Computed values

| Crystal | System | Functional | Remark | 0 K thermochemical threshold energy [eV] |
|---|---|---|---|---|
| polar dissociation of an isolated HfF<sub>4</sub>(NH<sub>3</sub>) molecule to HfF<sub>3</sub>(NH<sub>3</sub>)⁺ and F⁻ by electron impact | - | ωB97M-V//ωB97X-D3(BJ) | not checked against measurements | 9.53 |
| gas-phase ion-pair formation e⁻ + InMe(OH2) → In(OH2)⁺ + CH3⁻ + e⁻ | - | r2SCAN-D4//ωB97X-D3(BJ) | not checked against measurements | 7.40 |
| gas-phase dissociative ionization e⁻ + SiH3CH2SiH2Me → SiH2Me + CH2SiH3⁺ (rearranged) + 2 e⁻ | parent molecule: 1,3-disilabutane | B2GP-PLYP-D3(BJ)//ωB97X-D3(BJ) | not checked against measurements | 10.65 |
| gas-phase dissociative electron attachment e⁻ + CF3C≡CH → CF3⁻ + C2H | parent molecule: 3,3,3-trifluoropropyne | r2SCAN-D4//ωB97X-D3(BJ) | not checked against measurements | 3.59 |
| gas-phase dissociative ionization e⁻ + ZnEt2(AsH3) → ZnEt2 + AsH3⁺ + 2 e⁻ | - | PBE0-D3(BJ)//ωB97X-D3(BJ) | not checked against measurements | 9.83 |
| gas-phase dissociative ionization e⁻ + AlMeCl2 → AlCl2 + CH3⁺ + 2 e⁻ | - | ωB97M-V//ωB97X-D3(BJ) | not checked against measurements | 13.40 |
| the gas-phase dissociative electron attachment e⁻ + ZrOF → ZrO⁻ + F | - | CCSD(T)//ωB97X-D3(BJ) | not checked against measurements | 5.06 |
| gas-phase dissociative electron attachment e⁻ + Rh(MeCp)(C4H6) → Rh(MeCp)⁻ + 1,3-C4H6 | ligand: butadiene | r2SCAN-D4//ωB97X-D3(BJ) | not checked against measurements | 2.80 |
| gas-phase dissociative ionization e⁻ + InMe(nBu) → InMe + nBu⁺ (rearranged) + 2 e⁻ | - | PBE0-D3(BJ)//ωB97X-D3(BJ) | not checked against measurements | 7.96 |
| gas-phase DEA reaction TiClI + e⁻ → TiCl⁻ + I | - | r2SCAN-D4//ωB97X-D3(BJ) | not checked against measurements | 2.68 |
| the gas-phase ion-pair formation e⁻ + Ir(iPr-amd) → Ir⁻ + iPr-amd⁺ (rearranged) + e⁻ | iPr-amd: N,N'-diisopropylacetamidinato | ωB97M-V//ωB97X-D3(BJ) | not checked against measurements | 7.21 |
| the gas-phase ion-pair formation e⁻ + NbI4 → NbI3⁺ + I⁻ + e⁻ | - | PBE0-D3(BJ)//ωB97X-D3(BJ) | not checked against measurements | 7.33 |
| the gas-phase dissociative electron attachment e⁻ + SeH(iPr) → Se(iPr)⁻ + H | - | ωB97M-V//ωB97X-D3(BJ) | not checked against measurements | 1.37 |
| process HfCl<sub>4</sub>(AsH<sub>3</sub>)(g) + e⁻ → HfCl<sub>3</sub>(AsH<sub>3</sub>)(g) + Cl⁺(g) + 2e⁻ | - | B2GP-PLYP-D3(BJ)//ωB97X-D3(BJ) | not checked against measurements | 18.07 |
| the gas-phase dissociative ionization e⁻ + RhCl(CO)3 → RhCl(CO)2 + CO⁺ + 2 e⁻ | - | B2GP-PLYP-D3(BJ)//ωB97X-D3(BJ) | not checked against measurements | 15.43 |
| the gas-phase dissociative electron attachment e⁻ + Sn(OEt) → Sn + OEt⁻ | - | CCSD(T)//ωB97X-D3(BJ) | not checked against measurements; an atom's spin-orbit lowering may be too small | 1.53 |